Task: estimate the rVV10 result for GeBr₄ (germanium tetrabromide) (I4̄2m).
Answer: directionally averaged hole effective mass (harmonic mean) 1.413 m_0

Q: What does LDA give for Rb₃NbO₄ (I4̄2m)?
A: The directionally averaged hole effective mass (harmonic mean) is 2.886 m_0, the polycrystalline shear modulus in the Voigt-Reuss-Hill approximation is 8.81 GPa, the VRH-averaged elastic modulus E is 24.62 GPa, the C11 is 50.69 GPa and the C12 is 35.05 GPa.

Q: What does PBEsol give for ordered LiIn₀.₅Al₀.₅STe₀.₅Se₀.₅ (P1) (remark: doubtful)?
A: The directionally averaged hole effective mass (harmonic mean) is 1.488 m_0.

Task: estimate the PBEsol result for greenockite (cadmium sulfide).
Answer: directionally averaged hole effective mass (harmonic mean) 0.325 m_0
As measured, it has a hole mass of 0.8 m_e (300 K).